Computed values

Q: What does r2SCAN meta-GGA give for the (010) surface of Sr3Mg2Al4 (C2/m) (9.6 Å film) (remark: doubtful: it includes the strain energy of another functional's geometry)?
A: The specific surface energy is 0.7 J/m².

Task: estimate the GGA-PBEsol result for the (11-20) GaVO₂ surface (No. 166) (slab thickness = 6.9 Å).
Answer: specific surface energy 1.2 J/m²

Q: What does HSE06 hybrid DFT give for the (0 0 1) CoNb surface (No. 62) (slab thickness = 7.5 Å) (remark: doubtful: it includes the strain energy of another functional's geometry)?
A: The specific surface energy is 2.6 J/m².

Task: estimate the r2SCAN meta-GGA result for the (11-20) Mo₂ZrSiC₄ surface (No. 156) (slab thickness = 3.4 Å).
Answer: specific surface energy 2.0 J/m²

Task: estimate the vdW-DF result for the (11-20) BaGeOsO₆ surface (No. 149) (slab thickness = 7.7 Å) (remark: doubtful: it includes the strain energy of another functional's geometry).
Answer: specific surface energy 0.5 J/m²

Task: estimate the r2SCAN meta-GGA result for the (1 1 0) CdMgSSe surface (No. 123) (slab thickness = 16.3 Å).
Answer: specific surface energy 0.3 J/m²

Q: What does PET-OMAD-S (machine-learned potential) give for the (0 1 0) PdZrGe surface (No. 11) (slab thickness = 5.9 Å)?
A: The specific surface energy is 2.1 J/m².

Task: estimate the GGA-PBEsol result for the (10-10) RhLiRb₂Br₆ surface (No. 164) (slab thickness = 18.9 Å).
Answer: specific surface energy 0.1 J/m²

Q: What does GGA-PBEsol give for the (1 0 0) zircon-type VGdO₄ surface (slab thickness = 10.8 Å)?
A: The specific surface energy is 0.5 J/m².

Q: What does r2SCAN meta-GGA give for the (0 0 1) PbLa surface (No. 141) (slab thickness = 16.6 Å)?
A: The specific surface energy is 0.5 J/m².

Q: What does WC give for the (0 0 1) TiScSi surface (No. 129) (slab thickness = 21.5 Å) (remark: doubtful: it includes the strain energy of another functional's geometry)?
A: The specific surface energy is 1.1 J/m².

Task: estimate the MACE-MPA-0+D3(BJ) (machine-learned potential) result for the (100) surface of MgZn2Te3 (I-4m2) (6.5 Å film).
Answer: specific surface energy 0.4 J/m²

Q: What does SevenNet-0 (machine-learned potential) give for the (0001) surface of Au3Cu3Ga (P63/m) (9.0 Å film)?
A: The specific surface energy is 0.7 J/m².

Q: What does SevenNet-l3i5 (machine-learned potential) give for the (0 0 1) SnSrF₆ surface (No. 225) (slab thickness = 4.4 Å)?
A: The specific surface energy is 0.4 J/m².

Task: estimate the HSE06 hybrid DFT result for the (1 0 1) CoIrTa₄ surface (No. 124) (slab thickness = 7.8 Å) (remark: doubtful: it includes the strain energy of another functional's geometry).
Answer: specific surface energy 2.9 J/m²

Task: estimate the DFT-LDA result for the (100) surface of Cu5Ge (C2/m) (7.6 Å film) (remark: doubtful: it includes the strain energy of another functional's geometry).
Answer: specific surface energy 1.7 J/m²

Task: estimate the SevenNet-0 (machine-learned potential) result for the (1 0 0) Ge₅Si₃C₂ surface (No. 44) (slab thickness = 5.4 Å) (remark: doubtful: the cells may differ in a second way, such as a distortion that only some of them made, so their differences needn't come from the stated change).
Answer: specific surface energy 0.7 J/m²

Q: What does r2SCAN meta-GGA give for the (100) surface of SnHg3Se4 (I-42m) (12.5 Å film)?
A: The specific surface energy is 0.2 J/m².

Task: estimate the DFT-LDA result for the (0 1 0) NiHfGe surface (No. 62) (slab thickness = 3.8 Å) (remark: doubtful: it includes the strain energy of another functional's geometry).
Answer: specific surface energy 2.2 J/m²

Q: What does r2SCAN meta-GGA give for the (1 1 0) InRuSc surface (No. 107) (slab thickness = 4.7 Å)?
A: The specific surface energy is 1.5 J/m².

Task: estimate the optPBE-vdW result for the (010) surface of MoCoNi2Si5 (Imm2) (3.8 Å film) (remark: doubtful: it includes the strain energy of another functional's geometry).
Answer: specific surface energy 1.6 J/m²

Task: estimate the rev-vdW-DF2 result for the (11-20) Ca₂AsI surface (No. 166) (slab thickness = 10.8 Å) (remark: doubtful: it includes the strain energy of another functional's geometry).
Answer: specific surface energy 0.8 J/m²

Task: estimate the r2SCAN+SOC result for the (1 0 0) Pd₂Ta surface (No. 71) (slab thickness = 7.1 Å) (remark: doubtful: it includes the strain energy of another functional's geometry).
Answer: specific surface energy 2.4 J/m²

Task: estimate the vdW-DF-C09 result for the (0 1 0) LiC₂HO₂ surface (No. 2) (slab thickness = 4.7 Å) (remark: doubtful: it includes the strain energy of another functional's geometry).
Answer: specific surface energy 0.5 J/m²